Simulation summary

LiLaSe2 (space group R-3m)
functional: PBEsol
mean electron mass: 0.45 m_e